r2SCAN+rVV10 predicts that MgLa2N in R3m, #160 has a lightness in the CIE L*a*b* color space of 78, an a* value of -2, a colour coordinate b* of 15 and a chroma C* of 15.
r2SCAN gives Fe3MoHf2 in R-3m, #166 a maximum spin moment within an atomic sphere of 2.44 Bohr magnetons.